{"formula": "V4N2PAs", "sg": "P-6m2", "case": "(11-20) surface, 6.0 Å film", "xc": "r2SCAN", "WF [eV]": 4.59}
{"formula": "trigonal AlSiCN", "sg": "No. 156", "case": "bismuth substitutional on silicon (Bi_{Si}), 1 in 18", "xc": "r2SCAN+D3(BJ)-ATM", "remark": "doubtful: it includes the strain energy of another functional's geometry", "substitution energy [eV]": 7.25}
{"formula": "TiFeSi", "sg": "P-62m", "case": "neutral Si-on-Ti antisite, 27-atom cell, from the pure elements", "xc": "PET-OMat-S (machine-learned potential)", "formation enthalpy [eV]": 2.43}
{"formula": "tetragonal IrCuAl6", "sg": "No. 123", "case": "neutral missing aluminum atom (v_{Al}) (next to 8 Al and 4 Cu), 32-atom cell", "xc": "PBEsol", "electronic density of states near the Fermi level (within about 0.4 eV) [states/eV per atom]": 0.406}